{"formula": "zircon LuO4V", "case": "temperature: 300, grain: 20", "xc": "Boltzmann equation in PET-MAD, on a structure that the potential relaxed and DFT didn't", "average lattice thermal conductivity at 300 K for a grain size of 20 nm (BTE, machine-learning potential) [W m⁻¹ K⁻¹]": 3.22}